First-principles data

r2SCAN+rVV10 predicts that the band of the Mo-Cl stretch of Cl bonded to Mo (one mode per cell) at the reacting site before the step O-H* + (O)2MoCl3* → (O)3MoCl2* + HCl (earlier: MoCl5 binds at O-H and loses Cl as HCl, then the grafted group loses Cl as HCl to another O-H) on amorphous SiO2 with 4.1 OH per nm² (1.5 nm² cell) (remark: not checked against measurements; one small patch, and a learned potential made the glass; noisy force constants; less sure, as it couples to atoms that were held) has a per-cell infrared absorption intensity for light polarized normal to the surface of 43 km/mol.
PBEsol gives the band of the rock of CH3 bonded to N (mixed with the rock of CH3 bonded to C; the lower in wavenumber of 2 such; 6 modes per cell) at the reacting site after the step N-H* + Hf(NEtMe)4 → N-Hf(NEtMe)3* + HNEtMe on Si(100)-(2×1) surface made up of H–Si–Si–NH2 dimers with all NH2 groups on one side of the row (1.2 nm² supercell) (remark: not checked against measurements; the product may have lower forms) a per-cell infrared absorption intensity for light polarized normal to the surface of 2.2 km/mol.
PBEsol predicts that the band of the Si-O stretch of OH bonded to Si (mixed with the antisymmetric Si-N stretch of NH bonded to two Si; one mode per cell) at the reacting site after the step O-H* + HfCl4 → O-HfCl3* + HCl on (0001)-oriented β-Si3N4 with 6.0 OH and 6.0 NH surface species per nm² (1.5 nm² supercell) (remark: not checked against measurements; the product may have lower forms; rough, from few k-points) has an IR band intensity per simulation cell (sum over both field directions parallel to the surface) of 120 km/mol.
rev-vdW-DF2 predicts that the band of the rock of CH3 bonded to C (mixed with the bend of OH bonded to two Al; 5 modes per cell) at the reacting site after the step Ru(dmbd)(CO)3 → Ru(dmbd)(CO)2* + CO (dmbd = 2,3-dimethylbutadiene) on hydroxylated α-Al2O3(0001), with 15.3 bridging OH per nm² (1.4 nm² cell) (remark: not checked against measurements; the product may have lower forms) has a per-cell infrared absorption intensity for light polarized normal to the surface of 26 km/mol.